DFT results

Task: estimate the r2SCAN result for CaMg$_3$(TeO$_3$)$_4$ [P$\bar{1}$, #2].
Answer: net magnetic moment μ 0.00 μB per atom

Task: estimate the r2SCAN result for Th2TiO6 [C2/c].
Answer: net magnetic moment μ 0.00 μB per atom

Task: estimate the HSE06 result for CsScSe$_2$ [P6$_3$/mmc, #194].
Answer: net magnetic moment μ 0.00 μB per atom

Task: estimate the r2SCAN result for Mg5Cu4Ge [P321].
Answer: net magnetic moment μ 0.00 μB per atom

Q: What does HSE06 give for MgSiO3 [Pbcn]?
A: The net magnetic moment μ is 0.00 μB per atom.

Q: What does r2SCAN give for Hf$_3$Zr$_3$Os$_4$Hg$_3$ [I4mm, #107]?
A: The net magnetic moment μ is 0.00 μB per atom.

Task: estimate the r2SCAN result for Y$_8$O$_{10}$(O$_2$)F$_2$ [Cm, #8].
Answer: net magnetic moment μ 0.00 μB per atom

Q: What does HSE06 give for Hf$_2$GeSeS$_4$ [P3m1, #156]?
A: The net magnetic moment μ is 0.00 μB per atom.